Compound & Space group & Case & Method & Result \\
\hline
hexagonal NbKTe2 & #187 & - & r2SCAN+rVV10 & elastic shear modulus 31 GPa; elastic modulus 78 GPa \\
tetragonal NiLa2N2 (110) surface & #139 & spin-unpolarized & r²SCAN & specific surface energy 0.87 J/m² \\
cubic ordered Mg0.75Zn0.25O & #221 & - & HSE06 & E_f -2.46 eV atom⁻¹ \\
Sm6ReO12 & P21/c & - & r²SCAN & ρ_calc 7.64 g/cm3; formation energy with respect to competing phases 27 meV per atom \\
tetragonal BeHgSe2 (102) surface & #122 & - & r2SCAN+rVV10 & specific surface energy 0.46 J/m² \\
HfV2O7 & Pa-3 & - & r2SCAN+U & calculated electronic band gap 3.08 eV \\
orthorhombic Sc2RbF7 & #65 & - & r²SCAN & ρ_calc 3.58 g/cm3; formation energy with respect to competing phases -10 meV per atom; cohesive energy per atom 5.56 eV atom⁻¹ \\
triclinic Ta4PdCs6F28 & #2 & - & r2SCAN+rVV10 & elastic shear modulus 6 GPa; elastic modulus 17 GPa \\
InSi8P & R3m & (11-20) surface & r²SCAN & specific surface energy 1.38 J/m² \\
hexagonal WTa3N4 & #187 & - & G0W0@r2SCAN & hot-electron lifetime at 2 eV (G0W0) 6.7 fs; G0W0 electron inelastic mean free path at 2 eV 2.7 nm; G0W0 electron inelastic mean free path at 5 eV 0.7 nm; inelastic lifetime τ of 2 eV holes in the G0W0 approximation 16.9 fs; G0W0 hole inelastic mean free path at 2 eV 5.9 nm \\
CuZn2GaS4 & I-4 & - & DD-r2SCANH with spin-orbit coupling & calculated electronic band gap 2.79 eV \\
orthorhombic NbP4O12 (110) surface & #60 & - & r²SCAN & specific surface energy 0.09 J/m² \\
orthorhombic MgP2 & #33 & - & Boltzmann equation in r2SCAN & coherence fraction κ_C/(κ_P + κ_C) at 300 K from r2SCAN BTE calculations 0.97 %; lattice thermal conductivity anisotropy ratio κ_max/κ_min at 300 K (BTE, r2SCAN) 1.39; minimum principal component of κ_ph(300 K) from the BTE at the r²SCAN level 10.81 W/m·K; ⟨Γ/ω⟩ (phonon BTE, r2SCAN, 300 K) 0.92 %; lattice thermal conductivity (κ_xx + κ_yy + κ_zz)/3 at 300 K in r2SCAN 12.6 W/m·K \\
KNaCu6S4 & Cm & - & r2SCAN+rVV10 & ρ_calc 4.72 g/cm3; formation energy with respect to competing phases 32 meV per atom; cohesive energy per atom 3.79 eV atom⁻¹ \\
rhombohedral Ag3SiTe3 & #148 & - & r2SCAN+rVV10 & calculated electronic band gap 1.02 eV \\
trigonal BiNd2O2 & #164 & - & r2SCAN+rVV10, from the Fermi surface & mean plasma energy ħω_p 3.70 eV \\